Calculated properties

regular Si-Si bond near the SiO2/Si0.75Ge0.25(001) interface with Si0.75Ge0.25 strained to Si, 1.6 Å into the Si0.75Ge0.25 from interface 1, total charge 0, reaction: Si-Si + HF → Si-F + H-Si by HISS + transition-state theory with a kT/h prefactor (remark: one path at one site in one model; the products have a lower arrangement; not checked against measurements) → log10 of the reverse-reaction rate per second with zero-point vibrational energy correction, 125 °C -9.0, log10 of the reverse-reaction rate per second with zero-point vibrational energy correction, 400 °C 0.2
Si(001)/Si4O5N2 system, Si dangling bond (backed by three Si, a model of the Pb1 centre) near the interface, 1.0 Å into the Si from interface 2, total charge 0, reaction: Si• + H2O → Si-OH + H by r2SCAN+rVV10 + transition-state theory with a kT/h prefactor (remark: one path at one site in one model; the bonds that change differ from those named; the released atom ends up bonded, not free; not checked against measurements) → log10 of the reverse-reaction rate per second with zero-point vibrational energy correction, 125 °C 7.7, log10 of the reverse-reaction rate per second with zero-point vibrational energy correction, 400 °C 10.1
an O vacancy near the interface of SiO2 on 4H-SiC(11-20), 0.0 Å into the amorphous SiO2 from interface 1, total charge 0, reaction: Si-Si + H2 → Si-H + H-Si by HISS + transition-state theory with a kT/h prefactor (remark: one path at one site in one model; may include a change elsewhere in the stack; not checked against measurements) → log10 of the reverse-reaction rate per second with zero-point vibrational energy correction, 125 °C -12.3, log10 of the reverse-reaction rate per second with zero-point vibrational energy correction, 400 °C -1.8
regular Si-O bond near the interface of HfO2/SiO2 on Si0.75Ge0.25(001) strained to Si, 0.5 Å into the amorphous SiO2 from interface 1, the upper (001) face of Si0.75Ge0.25 against SiO2, total charge 0, reaction: Si-O + NH3 → Si-NH2 + H-O by r2SCAN + transition-state theory with a kT/h prefactor (remark: one path at one site in one model; the products have a lower arrangement; not checked against measurements) → log10 of the reverse-reaction rate per second with zero-point vibrational energy correction, 125 °C 8.9, log10 of the reverse-reaction rate per second with zero-point vibrational energy correction, 400 °C 10.7
a regular O atom near the interface of amorphous Al2O3 on amorphous InGaZnO4, 5.1 Å into the amorphous Al2O3 from interface 2, total charge +1, reaction: O-H → H on another O, sought towards the channel's middle by HISS + transition-state theory with a kT/h prefactor (remark: one path at one site in one model; not checked against measurements) → log10 of the reverse-reaction rate per second with zero-point vibrational energy correction, 125 °C -1.2, log10 of the reverse-reaction rate per second with zero-point vibrational energy correction, 400 °C 4.8
near-interface Si dangling bond (back bonds: 2 Si, 1 O) in a HfO2/SiO2/Si(001) stack, 0.6 Å into the Si from interface 1, the upper (001) face of Si against SiO2, total charge 0, reaction: Si• + HF → Si-F + H by HSE06 + transition-state theory with a kT/h prefactor (remark: one path at one site in one model; the released atom ends up bonded, not free; not checked against measurements) → log10 of the reverse-reaction rate per second with zero-point vibrational energy correction, 125 °C -7.1, log10 of the reverse-reaction rate per second with zero-point vibrational energy correction, 400 °C 1.3
a Si dangling bond (backed by two Si and one O) near the interface of SiO2 on Si(001), 1.2 Å into the Si from interface 1, total charge 0, reaction: Si• + H2S → Si-SH + H by LC-ωPBE + transition-state theory with a kT/h prefactor (remark: one path at one site in one model; the bonds that change differ from those named; the released atom ends up bonded, not free; not checked against measurements) → log10 of the reverse-reaction rate per second with zero-point vibrational energy correction, 125 °C -3.9, log10 of the reverse-reaction rate per second with zero-point vibrational energy correction, 400 °C 3.2
regular Si-Si bond near the SiO2/Si0.5Ge0.5(001) interface with Si0.5Ge0.5 strained to Si, 1.6 Å into the Si0.5Ge0.5 from interface 1, total charge 0, reaction: Si-Si + H2 → Si-H + H-Si by HISS + transition-state theory with a kT/h prefactor (remark: one path at one site in one model; not checked against measurements) → log10 of the reverse-reaction rate per second with zero-point vibrational energy correction, 125 °C -9.8, log10 of the reverse-reaction rate per second with zero-point vibrational energy correction, 400 °C -0.3
ordinary oxygen site in the vicinity of the interface of amorphous Al2O3 on amorphous In3GaZn2O8, 3.2 Å into the amorphous Al2O3 from interface 2, total charge +1, reaction: O-H → H on another O, sought towards the channel's middle by HISS + transition-state theory with a kT/h prefactor (remark: one path at one site in one model; the bonds that change differ from those named; the products have a lower arrangement; not checked against measurements) → log10 of the reverse-reaction rate per second with zero-point vibrational energy correction, 125 °C -0.4, log10 of the reverse-reaction rate per second with zero-point vibrational energy correction, 400 °C 5.2
O vacancy in the vicinity of the a-In3GaZn2O8/a-HfO2 interface, 1.4 Å into the amorphous HfO2 from interface 2, total charge 0, reaction: the O vacancy + H2 → 2 H on its cations by r2SCAN + transition-state theory with a kT/h prefactor (remark: one path at one site in one model; the H2 is bound to the site; not checked against measurements) → log10 of the reverse-reaction rate per second with zero-point vibrational energy correction, 125 °C -3.2, log10 of the reverse-reaction rate per second with zero-point vibrational energy correction, 400 °C 3.6
an N vacancy near the interface of Si3N4 on the polar faces of GaN, 1.4 Å into the GaN from interface 1, the Ga face, (0001), of GaN against Si3N4, total charge +1, reaction: the N vacancy + H2 → 2 H on its cations by HSE06 + transition-state theory with a kT/h prefactor (remark: one path at one site in one model; not checked against measurements) → log10 of the reverse-reaction rate per second with zero-point vibrational energy correction, 125 °C -12.3, log10 of the reverse-reaction rate per second with zero-point vibrational energy correction, 400 °C -1.8
an O vacancy near the interface of amorphous ZrO2 on amorphous SiO2, 1.2 Å into the amorphous ZrO2 from interface 1, total charge +1, reaction: H in the O vacancy → the vacancy + H on a nearby anion by HISS + transition-state theory with a kT/h prefactor (remark: one path at one site in one model; an end point may not be fully relaxed; more than one step, with one saddle converged; the products have a lower arrangement; not checked against measurements) → log10 of the reverse-reaction rate per second with zero-point vibrational energy correction, 125 °C 10.8, log10 of the reverse-reaction rate per second with zero-point vibrational energy correction, 400 °C 11.9
O vacancy in the vicinity of the a-InGa3Zn2O8/a-Al2O3 interface, 5.1 Å into the amorphous Al2O3 from interface 2, total charge 0, reaction: the O vacancy + H2 → 2 H on its cations by r2SCAN + transition-state theory with a kT/h prefactor (remark: one path at one site in one model; not checked against measurements) → log10 of the reverse-reaction rate per second with zero-point vibrational energy correction, 125 °C -7.6, log10 of the reverse-reaction rate per second with zero-point vibrational energy correction, 400 °C 1.0
As dangling bond (backed by one Al, one Ga and one In) near the interface of Al2O3 on As-terminated In0.5Ga0.5As(001), 1.1 Å into the In0.5Ga0.5As from interface 1, the upper As-terminated (001) face of In0.5Ga0.5As against Al2O3, total charge 0, reaction: among the atoms of As• + HF, a step that breaks F-H and forms As-H by r2SCAN+rVV10 + transition-state theory with a kT/h prefactor (remark: one path at one site in one model; a more direct path may be much lower; not checked against measurements) → log10 of the reverse-reaction rate per second with zero-point vibrational energy correction, 125 °C 4.5, log10 of the reverse-reaction rate per second with zero-point vibrational energy correction, 400 °C 8.2
an O vacancy near the interface of orthorhombic Hf0.5Zr0.5O2(100) on amorphous SiO2, 5.0 Å into the amorphous SiO2 from interface 1, total charge 0, reaction: Si-Si + a free H atom → Si• + H-Si, or a bridge of H by r2SCAN + transition-state theory with a kT/h prefactor (remark: one path at one site in one model; may include a change elsewhere in the stack; not checked against measurements) → log10 of the reverse-reaction rate per second with zero-point vibrational energy correction, 125 °C -3.9, log10 of the reverse-reaction rate per second with zero-point vibrational energy correction, 400 °C 3.2
a Si dangling bond (backed by three Si) near the interface of HfO2 on Si(001), 0.6 Å into the Si from interface 1, the upper (001) face of Si against HfO2, total charge 0, reaction: Si-H → bare Si + H in a nearby bond by RPBE + transition-state theory with a kT/h prefactor (remark: one path at one site in one model; the products have a lower arrangement; the same calculation in HSE06 missed its lab check) → log10 of the reverse-reaction rate per second with zero-point vibrational energy correction, 125 °C 7.7, log10 of the reverse-reaction rate per second with zero-point vibrational energy correction, 400 °C 10.1